Computed values

With ωB97M-V//r²SCAN+rVV10, we obtain for the reaction O-H* + Ta(NMe2)5 → O-Ta(NMe2)4* + HNMe2 (Ta(NMe2)5 = pentakis(dimethylamido)tantalum) at a full inhibitor layer of acetic acid (bound by AcOH + OH* → C2H3O2* + H2O; 3.4 per nm²), less one molecule per cell, on a-SiO2 slab with 4.1 surface OH per nm² (simulation cell cross-section 1.45 nm²) (remark: not checked against measurements; from a constrained structure, not a true saddle; one patch of a glass that a learned potential made; the slab has a lower form) a transition-state energy (relative to the separated reactants) of -0.63 eV, an activation barrier (from the adsorbed state) of 0.28 eV and a shift of the transition-state energy by the inhibitor (inhibited less uninhibited surface, each at its best site) of 0.52 eV.